crystal; case; method; remark; result
splitting of CCCHCHCHCO* into co-products CHCHCHCC* and CO* on the (100) face of iridium; -; harmonic transition-state theory on r2SCAN+rVV10//rev-vdW-DF2; the same calculation in rev-vdW-DF2 missed its lab check on barriers; "log10 of the forward rate constant in s⁻¹ at 200 °C 9.6; log10 of the forward rate constant in s⁻¹ at 300 °C 10.4; log10 of the forward rate constant in s⁻¹ at 400 °C 11.0; log10 of the reverse rate constant in s⁻¹ at 300 °C, per site at unit coverages -0.4"
bond-breaking step CH₃CH₂I* → CH₃CHI* + H* on iodine-precovered rhodium (111), 5.0 I nm⁻²; simulation cell of 1.01 nm² in the surface plane; harmonic transition-state theory on rev-vdW-DF2; this method missed its lab check on clean surfaces' barriers; "log10 of the forward rate constant in s⁻¹ at 200 °C 3.0; log10 of the forward rate constant in s⁻¹ at 300 °C 4.6; log10 of the forward rate constant in s⁻¹ at 400 °C 5.8; log10 of the reverse rate constant in s⁻¹ at 300 °C, per site at unit coverages 6.8; log10 of the unblocked reaction probability per gas-surface encounter at 300 °C (no blocking by the layer) -7.6"